When HfSeTe (space group P3m1) ((0001) plane strained biaxially by +3%) is calculated with optB88-vdW, the wavenumber of the lowest-lying optical phonon at the Brillouin zone centre (negative if imaginary) is 80.59 1/cm.

We ran r2SCAN on PbSe₂ (space group I4/mcm) (uniaxial strain ∥ [100]: -1.5%) and found that its atomic volume is 27.2 Å^3/atom.

When Ag₂AuZn (space group P4/mmm) is calculated with r2SCAN, the electronic density of states near the Fermi level (within about 0.2 eV) is 0.268 states/eV per atom and the average Fermi velocity is 12.12 10⁵ m/s.

We ran GFN1-xTB (tight binding) on HgPb₃Se₂Te₂ (space group R-3m) and found that its shear modulus (VRH average) is 39.53 GPa, its VRH Young's modulus is 102.9 GPa, its elastic stiffness constant C11 is 127.4 GPa, its elastic stiffness constant C12 is 47.80 GPa, its elastic stiffness constant C13 is 76.97 GPa and its elastic stiffness constant C33 is 125.1 GPa.

When Al₂GaY₆Zn₃ (space group Immm) is calculated with HSE06, the calculated band gap is 0.00 eV.

We ran r2SCAN on B₂CLaNi₂ (space group I4/mmm) (in the LaIr₂B₂C lattice) and found that its electronic density of states near the Fermi level (within about 0.2 eV) is 0.458 states/eV per atom.

We ran r2SCAN+D3(BJ)-ATM on MgO₆Sc₂Sn (space group R3) and found that its calculated minimum direct energy gap is 4.559 eV.

We ran HSE03 on GaLa₃Tl₂ (space group P-3m1) and found that its electronic density of states near the Fermi level (within about 0.4 eV) is 0.611 states/eV per atom.

When FeNi₃ (space group I4/mmm) is calculated with PBEsol, the electronic density of states near the Fermi level (within about 0.4 eV) is 0.994 states/eV per atom, the spin polarization around the Fermi energy is -50.44 %, the highest zone-center phonon frequency of the computed cell is 282.8 1/cm and the maximum site-projected spin moment is 2.780 μ_B. Measurements on FeNi3 (Cu3Au type, Pm-3m) find an ordered moment of 2.99 μB (for Fe, ordered state).

We ran r2SCAN on Cr3Si-type PtTi₃ ((111) in-plane biaxial strain of +2%, no out-of-plane cell relaxation) (remark: without LO-TO splitting) and found that its highest phonon wavenumber at q = 0 (without LO–TO splitting) is 293 1/cm.

When ordered SiSbTe₀.₅Se₂.₅ (space group P1) is calculated with r2SCAN+D3(BJ) (remark: without LO-TO splitting), the highest phonon wavenumber at q = 0 (without LO–TO splitting) is 536 1/cm.

We ran PBEsol on AlCuNiPd (space group I-4m2) and found that its enthalpy of formation is -0.49 eV atom⁻¹.